compound	space group	case	functional	mean distance to the nearest neighbour [Å]	height between the outermost atoms [Å]	mean spacing of the layers [Å]
Sc2Se3	R-3m	sheet, 2 layers	HSE06+D3	2.647	15.78	9.546